Simulation summary

PrErH₂Cl₄ (space group P6̄m2, #187), native erbium interstitial by HSE06 (remark: further charges may be stable; 4f levels left out) -> (3+/2+) thermodynamic transition level above the valence band edge 2.97 eV, (3+/2+) thermodynamic transition level below the conduction band edge 2.03 eV, (2+/+) thermodynamic transition level above the valence band edge 3.92 eV, (2+/+) thermodynamic transition level below the conduction band edge 1.08 eV
La2TiO5 (space group Pnma), interstitial H by DD-RSH-CAM -> (+/-) thermodynamic transition level above the valence band edge 4.37 eV, (+/-) thermodynamic transition level below the conduction band edge 2.40 eV
Cs₂Ba₃Cu₂Sb₂S₁₀ (space group C2/m, #12), arsenic dopant on a sulfur site, Wyckoff 8j, x = 0.06, y = 0.14, z = 0.74 by DD-RSH-CAM -> (+/0) thermodynamic transition level above the valence band edge 0.97 eV, (+/0) thermodynamic transition level below the conduction band edge 2.12 eV, (0/-) thermodynamic transition level above the valence band edge 1.72 eV, (0/-) thermodynamic transition level below the conduction band edge 1.37 eV
Ba₂GeO₄ (space group P2₁/c, #14), native oxygen interstitial by DD-RSH-CAM -> (-/2-) thermodynamic transition level above the valence band edge 3.93 eV, (-/2-) thermodynamic transition level below the conduction band edge 3.63 eV
CuGa₂AsS₂ (space group I4̄m2, #119), vacancy on the copper sublattice by HSE06 -> (0/-) thermodynamic transition level above the valence band edge 0.07 eV, (0/-) thermodynamic transition level below the conduction band edge 1.09 eV
BiInS3 (space group Pnma), Bi on In's site by HSE06 (remark: further charges may be stable) -> (2+/+) thermodynamic transition level above the valence band edge 0.29 eV, (2+/+) thermodynamic transition level below the conduction band edge 1.89 eV, (+/0) thermodynamic transition level above the valence band edge 0.54 eV, (+/0) thermodynamic transition level below the conduction band edge 1.64 eV
PtO₂ (space group P6₃mc, #186), lithium interstitial defect by HSE06 (remark: further charges may be stable) -> (+/0) thermodynamic transition level above the valence band edge 2.56 eV, (+/0) thermodynamic transition level below the conduction band edge 0.48 eV
YPS (space group Pnma, #62), bromine dopant on a sulfur site, Wyckoff position 4c at (0.49, 0.25, 0.69) by r2SCAN with HSE06 band edges -> (+/0) thermodynamic transition level above the valence band edge 0.89 eV, (+/0) thermodynamic transition level below the conduction band edge 0.02 eV
pyrochlore Sc₂Si₂O₇, zirconium dopant on a scandium site by HSE06 -> (+/0) thermodynamic transition level above the valence band edge 4.73 eV, (+/0) thermodynamic transition level below the conduction band edge 0.94 eV, (0/-) thermodynamic transition level above the valence band edge 5.07 eV, (0/-) thermodynamic transition level below the conduction band edge 0.61 eV
CaPdP₂O₇ (space group Imma, #74), holmium dopant on a calcium site by r2SCAN with HSE06 band edges (remark: 4f levels left out) -> (+/0) thermodynamic transition level above the valence band edge 2.08 eV, (+/0) thermodynamic transition level below the conduction band edge 0.29 eV
TlNdS2 (space group R-3m), interstitial Tl by HSE06 (remark: 4f levels left out) -> (+/0) thermodynamic transition level above the valence band edge 1.42 eV, (+/0) thermodynamic transition level below the conduction band edge 0.74 eV, (0/-) thermodynamic transition level above the valence band edge 1.55 eV, (0/-) thermodynamic transition level below the conduction band edge 0.60 eV
bismuthinite (Bi₂S₃) (space group Pnma, #62), fluorine dopant on a sulfur site, Wyckoff position 4c at (0.21, 0.25, 0.31) by r2SCAN+rVV10 with HSE06 band edges (remark: further charges may be stable) -> (+/-) thermodynamic transition level above the valence band edge 1.90 eV, (+/-) thermodynamic transition level below the conduction band edge 0.08 eV
BaLa₂O₄ (space group Pnma, #62), magnesium dopant on a lanthanum site, Wyckoff position 4c at (0.07, 0.25, 0.89) by HSE06 -> (+/-) thermodynamic transition level above the valence band edge 0.96 eV, (+/-) thermodynamic transition level below the conduction band edge 3.59 eV
zinc-blende InSb (space group F-43m), Zr on In's site by HSE06 (remark: further charges may be stable) -> (+/0) thermodynamic transition level above the valence band edge 0.36 eV, (+/0) thermodynamic transition level below the conduction band edge 0.00 eV
Y₃InO₆ (space group R3̄, #148), native indium interstitial by r2SCAN with HSE06 band edges -> (3+/+) thermodynamic transition level above the valence band edge 3.31 eV, (3+/+) thermodynamic transition level below the conduction band edge 1.89 eV, (+/-) thermodynamic transition level above the valence band edge 3.59 eV, (+/-) thermodynamic transition level below the conduction band edge 1.61 eV, (-/2-) thermodynamic transition level above the valence band edge 4.19 eV, (-/2-) thermodynamic transition level below the conduction band edge 1.01 eV
LaBiCu₂O₂S₂ (space group P4mm, #99), lead dopant on a bismuth site by r2SCAN with HSE06 band edges -> (0/-) thermodynamic transition level above the valence band edge 0.02 eV, (0/-) thermodynamic transition level below the conduction band edge 1.40 eV
BiScO3 (space group C2/c), Bi on Sc's site, site 4c at 0.25 0.25 0 by r2SCAN with HSE06 band edges (remark: further charges may be stable) -> (2+/0) thermodynamic transition level above the valence band edge 1.79 eV, (2+/0) thermodynamic transition level below the conduction band edge 2.10 eV
BaY₂Si₂O₇F₂ (space group P1̄, #2), oxygen on the fluorine site, Wyck. 2i, x/a = 0.35, y/b = 0.48, z/c = 0.07 by r2SCAN with HSE06 band edges (remark: further charges may be stable) -> (0/-) thermodynamic transition level above the valence band edge 1.93 eV, (0/-) thermodynamic transition level below the conduction band edge 5.00 eV
RbSn2Br5 (space group I4/mcm), Br vacancy, site 16l at 0.16 0.66 0.36 by DD-RSH-CAM -> (+/-) thermodynamic transition level above the valence band edge 3.11 eV, (+/-) thermodynamic transition level below the conduction band edge 0.61 eV
corundum (Al₂O₃), yttrium dopant on an aluminum site adjacent to a native oxygen interstitial by PBE0 -> (2+/+) thermodynamic transition level above the valence band edge 0.62 eV, (+/0) thermodynamic transition level above the valence band edge 1.56 eV
alpha-Bi₂Mo₃O₁₂, vacancy on the bismuth sublattice, Wyckoff position 4e at (0.09, 0.13, 0.42) by r2SCAN with HSE06 band edges (remark: further charges may be stable) -> (3+/2+) thermodynamic transition level above the valence band edge 0.16 eV, (3+/2+) thermodynamic transition level below the conduction band edge 3.53 eV, (2+/+) thermodynamic transition level above the valence band edge 0.74 eV, (2+/+) thermodynamic transition level below the conduction band edge 2.94 eV, (+/3-) thermodynamic transition level above the valence band edge 1.12 eV, (+/3-) thermodynamic transition level below the conduction band edge 2.56 eV
Ag₂Ga₂Te₃Se (space group C2, #5), vacancy on the tellurium sublattice, 2a site at (0, 0.71, 0) by HSE06 -> (2+/0) thermodynamic transition level above the valence band edge 0.40 eV, (2+/0) thermodynamic transition level below the conduction band edge 0.86 eV, (0/-) thermodynamic transition level above the valence band edge 0.82 eV, (0/-) thermodynamic transition level below the conduction band edge 0.44 eV, (-/2-) thermodynamic transition level above the valence band edge 0.99 eV, (-/2-) thermodynamic transition level below the conduction band edge 0.27 eV
ordered Hf₀.₅Zr₀.₅O₂ (space group Pc, #7), fluorine dopant on an oxygen site adjacent to a silicon dopant on a hafnium site, ordered alloy by PBE0 (remark: some electrons of F_O–Si_Hf(-3) may be the host's own; some electrons of F_O–Si_Hf(-5) may be the host's own; F_O–Si_Hf(-5) may not be converged) -> (3-/5-) thermodynamic transition level above the valence band edge 5.90 eV
RbZn₂(HPO₄)(PO₄) (space group P1̄, #2), nitrogen dopant on an oxygen site, Wyck. 2i, x/a = 0.43, y/b = 0.7, z/c = 0.55 by HSE06 -> (+/0) thermodynamic transition level above the valence band edge 0.40 eV, (+/0) thermodynamic transition level below the conduction band edge 5.56 eV, (0/-) thermodynamic transition level above the valence band edge 2.99 eV, (0/-) thermodynamic transition level below the conduction band edge 2.97 eV